Hf on Si's site near the interface of SiO2 on Si0.75Ge0.25(001) strained to Si, interface 1, depth 1.4 Å into a-SiO2, 4 oxygen neighbors by TASK (remark: one site in one model; shallow levels aren't counted) -> q (E_VBM ≤ EF ≤ E_CBM, Si0.75Ge0.25) 0.00 e